First-principles data

formula & symmetry & method & calculated E$_g$ (direct) [eV] \\
\hline
monoclinic Cd$_2$ZnSTe$_2$ & Cm & r2SCAN0+SOC & 2.327 \\